formula	case	theory	remark	result
Ru(C<sub>2</sub>H<sub>5</sub>)Cl(CO)<sub>3</sub>/Ru(0001) adsorption system	-	r2SCAN+rVV10//rev-vdW-DF2	the same calculation in rev-vdW-DF2 missed its lab check; a ligand is bound by another atom than usual	ΔE<sub>form</sub>, energy zero set by solid Ru and CH<sub>4</sub>, H<sub>2</sub>O, HCl and H<sub>2</sub> gases 3.86 eV
CCCCO/Mo(110) adsorption system	-	r2SCAN+rVV10//rev-vdW-DF2	the same calculation in rev-vdW-DF2 missed its lab check	E<sub>form</sub> (ref. CH<sub>4</sub>(g), H<sub>2</sub>O(g), H<sub>2</sub>(g)) 4.99 eV
interstitial molecular N<sub>2</sub> in low-density amorphous InGaZnO<sub>4</sub> (ρ = 5.24 g/cm³)	cavity-adjacent site, molecular η¹-N<sub>2</sub> when q = 0, terminal N not metal-coordinated, bound N at r(Zn–N) = 2.41 Å, E<sub>C</sub> − E<sub>F</sub> = 0, relative to N<sub>2</sub>(g)	DD-PBE0	a learned potential made the glass; not checked against measurements; without dispersion; one site in one model	charged-state formation energy (q = 0) 0.04 eV